Compound & Space group & System & Functional & Remark & ΔE_f [eV per atom] \\
\hline
Nb3TaVN5 & Cm & - & rSCAN & doubtful: it includes the strain energy of another functional's geometry & -1.28 \\
TiV2Se6 & C2/m & sheet, 1 layer & DFT-LDA & doubtful: it includes the strain energy of another functional's geometry & -0.77 \\
Pt2Cu3Al2 & R3m & - & DFT-LDA & doubtful: it includes the strain energy of another functional's geometry & -0.20 \\
Ti2PdN & R-3m & - & r²SCAN & - & -1.26 \\